r²SCAN+U predicts that K1 O16 Ti8 in P-1, No. 2 has a magnetic moment of 0.04 μB/atom. r²SCAN gives ZrPt12Sn3 in P4/mmm a nearest neighbours (Pt–Pt) of 2.82 Å, a nearest neighbours (Zr–Pt) of 2.82 Å and a nearest neighbours (Pt–Sn) of 2.84 Å.